Nb2Ta2C3, (11-20)-oriented film, about 8 Å thick (on the ordered crystal's own axes), with V for the outermost Ta by PBEsol → net magnetic moment 0.07 μB/atom